Simulation summary

r2SCAN+rVV10 run on In3Te (space group P4/mmm) finished: calculated VBM–CBM gap = 0.00 eV
HSE06 run on Rb3Cu2Cl7 (space group Ccce) finished: calculated VBM–CBM gap = 2.42 eV